Q: What does SevenNet-0 (machine-learned potential) give for Ag1 Cu2 F4 in #65?
A: The formation enthalpy is -1.16 eV per atom.

Q: What does r2SCAN give for ordered ScIn0.5Ga0.5O3 in #146 (+0.5% biaxial strain parallel to (0001))?
A: The computed energy band gap is 3.86 eV.

Task: estimate the SevenNet-0 (machine-learned potential) result for NbW3 in P4/mmm.
Answer: elastic modulus C44 47.87 GPa, ν_H 0.421, longitudinal wave velocity of the polycrystalline aggregate 4.688 km/s, aggregate shear-wave velocity V_S 1.728 km/s and θ_D from elastic constants 229.1 K

Task: estimate the PBEsol result for Ga1 N2 Y1 in #8.
Answer: reciprocal of the direction-averaged inverse hole effective mass 1.773 m_0

Q: What does HSE06 give for ordered Cd0.5Hg0.5Te in #115 (under uniaxial strain of +2% in the [100] direction)?
A: The computed energy band gap is 0.47 eV.

Q: What does r2SCAN give for Ge2 Si1 Sn3 in #8 (under uniaxial strain of -1.2% in the [100] direction)?
A: The density of states within about 0.2 eV of the Fermi energy is 0.036 states/eV per atom, the energy relative to the unstrained structure is 1.507 meV/atom and the uniaxial stress σ (positive in tension) is -1.328 GPa.

Q: What does PBEsol give for ordered TiSn0.5Ge0.5O4 in #35 (constrained to the Si2SnGeO8 lattice)?
A: The conduction-band effective mass is 1.13 m_0.

Task: estimate the revPBE result for Al1 Ta1 in #166.
Answer: formation enthalpy -0.08 eV per atom
Experimentally, Al1 Ta1 (phase not stated) has a formation enthalpy of -19.2 kcal/mol, or -0.416 eV/atom (298 K).

Q: What does PBEsol give for ordered Mg0.5Zn0.5O in #160 (at 0.5 GPa)?
A: The cell volume per atom is 11.8 Å^3/atom.

Q: What does GW (G0W0 from PBE) give for Al1 H1 O2 in #31 (at 5 GPa)?
A: The computed energy band gap is 8.75 eV.

Q: What does PBE give for HfO2 in Pca21 (+1.5% biaxial strain in the (001) plane)?
A: The computed energy band gap is 4.28 eV.
As measured, unstrained HfO2 (phase not stated) has a band gap of 6.0 eV.

Task: estimate the HSE06 result for Na2 Te1 in #194.
Answer: computed energy band gap 1.67 eV

Task: estimate the PET-OMat-S (machine-learned potential) result for Hg3 S5 Se1 Zn3 in #156.
Answer: elastic modulus C44 20.76 GPa

Q: What does PBEsol give for gamma-Si3N4 in #227?
A: The lowest zone-center optical phonon frequency (negative if imaginary) is 311.8 1/cm and the average electronic part of the relative permittivity is 5.238.
In experiments on Si3N4 (amorphous), the electronic permittivity is 4.2.

Q: What does MACE-MPA-0 (machine-learned potential) give for ordered In1.5Al0.5O3 in #8?
A: The lowest zone-center optical phonon frequency (negative if imaginary) is -89.38 1/cm.

Q: What does GW (G0W0 from PBE) give for F1 N1 Ti1 in #216?
A: The computed energy band gap is 2.63 eV.